Crystal; Symmetry; System; Method; Remark; Result
CH4 adsorbed on Ru/Si-terminated CsCl-type RuSi(110); -; -; detailed balance with unit sticking on r2SCAN+rVV10//rev-vdW-DF2; the same calculation in rev-vdW-DF2 missed its lab check on binding energies; "log10 of the desorption rate constant in s⁻¹ (200 °C) 11.2; log10 of the desorption rate constant in s⁻¹ (300 °C) 11.3; log10 of the desorption rate constant in s⁻¹ (400 °C) 11.3"
gas-phase dissociation Si(O)MeCl⁺ → SiOCl + CH3⁺; -; -; ωB97M-V//ωB97X-D3(BJ); not checked against measurements; dissociation energy at 0 K 3.39 eV
amorphous Si₃N₄ with surface concentrations [F] = 4.3 nm⁻² and [NH] = 4.3 nm⁻²; -; "etch step (*N)2SiF2 + CF4(g) → (*N)SiF3 + *N(CF3) (CF4 breaking the Si-N back bond; once the site has reacted with 1 HF), Si site with initial bond lengths Si-F 1.58, 1.58 Å and Si-N 1.72, 1.74 Å, breaking the 1.72 Å bond, 1.16 nm² cell"; HSE06-D3(BJ)//r2SCAN+rVV10; "not checked against measurements; one patch of a glass that a learned potential made; one site of one small amorphous model; the surface is metastable, as it has a lower form"; adsorption energy before reaction (negative if bound) -0.24 eV
amorphous In-Ga oxide (In:Ga = 1:2); -; Ga atom (bonded to 4 O at 1.81 to 1.90 Å) (the higher in coupling of 2 such), defect-free, quenched sample 1; r2SCAN; "such values missed their lab check; a learned potential made the glass"; "quadrupole coupling C_Q of ⁷¹Ga 15.7 MHz; field-gradient asymmetry η 0.59"
single gas-phase pair of neutral Mn and Co atoms; -; lowest electronic state found, head-on collision, vs. center-of-mass energy; scalar-relativistic PBE0; not checked against measurements; "distance of closest approach (at 1000 eV) 0.515 Å; distance of closest approach (at 3000 eV) 0.3597 Å"
stepped H-covered Si(001)-(2×1) with SB steps of the rebonded type; -; "reaction AsH3(g) + H* → AsH2* + H2(g) (exchange with a surface group; the two bonds swap partners) at a surface Si atom that is rebonded to a step, in-plane supercell area 4.73 nm²"; transition-state theory on rev-vdW-DF2//r2SCAN+rVV10; "not checked against measurements; a lower path may exist"; "log10 of the rate of crossing the barrier in s⁻¹ (from the gas at 1 Torr, per free site, 400 °C) -9.8; log10 of the rate of crossing the barrier in s⁻¹ (from the gas at 1 Torr, per free site, 600 °C) -6.8; log10 of the rate of crossing the barrier in s⁻¹ (from the gas at 1 Torr, per free site, 800 °C) -4.9; log10 of the rate of crossing the barrier in s⁻¹ (from the gas at 1 Torr, per free site, 1000 °C) -3.5; log10 of the rate constant of crossing the barrier in s⁻¹ (from the adsorbed state, 400 °C) -2.2"
free-standing HfO₂ slab (parent phase: tetragonal P42/nmc, orientation: (110), cation layers: 6); -; indexing cell: 3.6 × 3.6 × 5.2 Å, surface substitution: O → 2 F, count on each face: 1 per 26 Å² cell; r2SCAN+rVV10; "not checked against measurements; it may have no barrier to the lower form; only metastable"; "mean cation Bader charge in cation layer 1 (counted from the face with the higher vacuum level) 2.67 e; mean cation Bader charge in cation layer 2 (counted from the face with the higher vacuum level) 2.67 e; mean cation Bader charge in cation layer 3 (counted from the face with the higher vacuum level) 2.66 e; mean cation Bader charge in cation layer 4 (counted from the face with the higher vacuum level) 2.67 e; mean cation Bader charge in cation layer 5 (counted from the face with the higher vacuum level) 2.67 e; mean cation Bader charge in cation layer 6 (counted from the face with the higher vacuum level) 2.68 e"
In-Ga-Zn oxide (amorphous, 3:1:2 metal atomic ratio); -; "In atom (neighbours O at 2.12, 2.16, 2.19, 2.19, 2.32 and 2.37 Å; nearest metal Zn at 2.97 Å; 5.64 Å from the defect) at an O vacancy (charge +1; the missing O was bonded to 1 In, 1 Ga and 2 Zn; nearest metals Ga at 1.9 Å, Zn at 2.0 Å, Zn at 2.4 Å, In at 2.6 Å and In at 3.4 Å)"; HSE06 on r2SCAN geometries; "a learned potential made the glass; this form is never the stable one in HSE06"; "net s spin on the atom (in its PAW sphere) 0.002 electrons; net p spin on the atom (in its PAW sphere) 0.001 electrons; net d spin on the atom (in its PAW sphere) 0.001 electrons"
substitutional O on the Te site in freestanding 2H-WTe₂ monolayer; -; -; HSE06; not checked against measurements; formation energy when neutral (from O2 gas and solid Te) -1.67 eV
gaseous Co(MeCp)(C4H6); -; C4H6: butadiene; PBE0-D3(BJ); -; "shortest Co-C distance (centre to ligand) 1.958 Å; longest Co-C distance (centre to ligand) 2.085 Å; intrinsic atomic orbital charge on the central Co 0.87 e; Bader charge on the central Co 0.68 e"
gas-phase ligand exchange Ru(Me-amd)2(CO)2 + Si2H6 → RuH(Me-amd)(CO)2 + CH3NC(CH3)N(CH3)SiH2SiH3; -; Me-amd: N,N'-dimethylacetamidinate; transition-state theory with Eckart tunneling on ωB97M-V//ωB97X-D3(BJ); not checked against measurements; "log10 of the reaction probability per collision (100 °C, high-pressure limit) -17.5; log10 of the reaction probability per collision (200 °C, high-pressure limit) -15.4; log10 of the reaction probability per collision (300 °C, high-pressure limit) -13.9; log10 of the reaction probability per collision (400 °C, high-pressure limit) -12.8"
In-Ga-Zn oxide (amorphous, 4:2:3 metal atomic ratio); -; "H atom (of a hydroxyl; nearest O at 1.026 and 1.51 Å; its O has Zn at 2.00 Å (which has 4 O), In at 2.13 Å (6 O), In at 2.22 Å (6 O)) at interstitial H (charge +1; as a hydroxyl; nearest metals Zn at 2.2 Å, Zn at 2.6 Å, In at 2.6 Å, In at 2.7 Å and In at 2.8 Å)"; LAK on r2SCAN geometries; "such values missed their lab check, which had only other elements; a learned potential made the glass"; "quadrupole coupling C_Q of ²H 0.130 MHz; field-gradient asymmetry η 0.11"
In-Ga-Zn oxide (amorphous, 5:1:3 metal atomic ratio); -; O atom (neighbours Zn at 1.89 Å (which has 4 O), Zn at 1.98 Å (4 O), In at 2.08 Å (6 O), In at 2.32 Å (6 O)), quenched sample no. 3, free of defects, convolved with a 1 eV broadening function, energies calibrated on the observed peak of ZnO; LAK with a full core hole on r2SCAN geometries; "such values missed their lab check; a learned potential made the glass"; "onset of the O K-edge absorption (where the cross-section reaches 0.25 Mb) 531.54 eV; centroid of the O K-edge absorption (over 528 to 548 eV) 538.72 eV; peak energy of the O K-edge absorption (1st of 4 peaks) 533.8 eV; peak energy of the O K-edge absorption (2nd of 4 peaks) 535.9 eV; peak energy of the O K-edge absorption (3rd of 4 peaks) 539.8 eV; peak energy of the O K-edge absorption (4th of 4 peaks) 544.9 eV"
gas-phase ion-pair formation e⁻ + IrCp(C2H4) → Ir(C2H4)⁺ + Cp⁻ + e⁻; -; -; ωB97M-V//ωB97X-D3(BJ); not checked against measurements; thermochemical threshold energy at 0 K 9.50 eV
α-phase Al₂O₃(0001) surface after hydroxylation, with an areal density of bridging OH of 15.3 nm⁻²; -; reaction O-H* + BCl3 → O-BCl2* + HCl (first ligand exchange), in-plane supercell area 1.37 nm²; HSE06-D3(BJ)//r2SCAN+rVV10; "r2SCAN+rVV10 missed its lab check on barriers; other bonds change too"; "reverse barrier (from the adsorbed products) 0.24 eV; overall barrier (largest rise from any state to a later one, desorption included) 0.85 eV"
free-standing Hf₀.₅Zr₀.₅O₂ slab (parent phase: tetragonal P42/nmc, orientation: (101), cation layers: 8); -; hkl for a 3.6 × 3.6 × 5.2 Å cell, Hf/Zr planes alternating, 4 × (O → 2 F) per face per 45 Å²; r2SCAN+rVV10; "not checked against measurements; the film left that phase as it relaxed, and what it became depends on the search"; "mean bond length of F bound to 1 cation (at the face with the lower vacuum level) 1.88 Å; mean Bader charge of F bound to 1 cation (at the face with the lower vacuum level) -0.65 e; mean bond length of F bound to 2 cations (at the face with the lower vacuum level) 2.14 Å; mean Bader charge of F bound to 2 cations (at the face with the lower vacuum level) -0.75 e; mean bond length of F bound to 3 cations (at the face with the lower vacuum level) 2.26 Å; mean Bader charge of F bound to 3 cations (at the face with the lower vacuum level) -0.80 e"
atomic nitrogen adsorbed as a layer on Cu(111); -; slab cell with a surface area of 0.9 nm²; rev-vdW-DF2; "the surface itself rearranges; at best metastable in rev-vdW-DF2; may be far too high, as forms that rebuild the surface were set aside"; "work function (8.9 per nm²) 5.26 eV; mean Bader charge per adsorbate (8.9 per nm²) -1.08 e; work function (11.1 per nm²) 5.64 eV; mean Bader charge per adsorbate (11.1 per nm²) -1.03 e"
deposition of solid Ru from gaseous RuO₄ and N₂H₄ by RuO₄ + 2 N₂H₄ → Ru + 2 N₂ + 4 H₂O, with all other species gaseous; -; -; CCSD(T) with measured sublimation enthalpies; -; reaction enthalpy at 298 K -9.97 eV
AlH₂F* dissociation to AlHF* + H* on the NiAl(110) surface exposing both Al and Ni; -; -; harmonic transition-state theory on RPBE//rev-vdW-DF2; -; "log10 of the forward rate constant in s⁻¹ (200 °C) 12.6; log10 of the forward rate constant in s⁻¹ (300 °C) 12.7; log10 of the forward rate constant in s⁻¹ (400 °C) 12.8; log10 of the backward rate constant in s⁻¹ (300 °C, per site at unit coverages) 9.9; log10 of the reaction probability per collision from the gas (300 °C) 0.0"
Pd₂Si; P-62m; -; r2SCAN; not checked against measurements; bulk ballistic conductance per area at 300 K (along [1-210]) 0.357 ×10¹⁵ S/m²
amorphous In₂O₃ (a-In₂O₃); -; "O atom (bonded to 3 In; 3.27 Å from the defect) at an O vacancy (charge 0; the missing O was bonded to 4 In; nearest metals In at 1.8 Å, In at 2.2 Å, In at 2.9 Å, In at 3.0 Å and In at 3.1 Å)"; HSE06 on r2SCAN geometries; "such values missed their lab check; a learned potential made the glass; it may ionize in a larger cell; includes a lasting rearrangement of the glass"; quadrupole coupling C_Q of ¹⁷O 5.76 MHz
MoSi₂; I4/mmm; unsupported 1.17-nm-thick nanosheet with (001) faces, made, atomic layers: 9, termination: Si on Mo (both surfaces), as-cut outer layer spacing: 1.29 Å, adsorbate: F (ordered, top surface), coverage: 9.7 atoms/nm²; PBEsol on rescaled r2SCAN geometries; this method missed its lab check on elements' work functions; work function (mean of the top and bottom faces) 5.45 eV
the reaction CO2* → CO* + O* on Al/Sc-terminated Al3Sc(111); -; -; harmonic transition-state theory on rev-vdW-DF2; this method missed its lab check on barriers; "log10 of the forward rate constant in s⁻¹ (200 °C) 10.6; log10 of the forward rate constant in s⁻¹ (300 °C) 11.2; log10 of the forward rate constant in s⁻¹ (400 °C) 11.7; log10 of the backward rate constant in s⁻¹ (300 °C, per site at unit coverages) -2.5; log10 of the reaction probability per collision from the gas (300 °C) 0.0"
orthorhombic (Pca2_1) Hf₀.₅Zr₀.₅O₂(001) ferroelectric capacitor with Al(110) electrodes at zero bias; -; idealized single-domain stack with sharp interfaces, ordered alloy film of 8 cation planes, its in-plane lattice imposed on cubic close-packed Al, polarization taken as the change from cubic fluorite; r2SCAN+rVV10; "not checked against measurements; the electrode is strained by up to 6.9%; an electrode reconstructed"; out-of-plane electric field in the film (negative if it opposes the polarization) 1.7 MV/cm